Compound, System, Functional, Computed Eg [eV]
Sc3RuPt2, "(10-10) thin film, about 12 Å thick ({211} on the underlying cubic axes), with Ir for the outermost Pt", DFT-PBEsol, 0.00